Crystal	Space group	System	Theory	Typical Ge–Ge nearest-neighbor distance [Å]	Typical nearest-neighbor distance from Ge to Rh [Å]	Typical Rh–Rh nearest-neighbor distance [Å]
Rh	Fm-3m, cubic	randomly distributed Ge_Rh substitutional defects, concentration of 5.8 per 100 host sites	DFT-PBEsol	3.48	2.62	2.66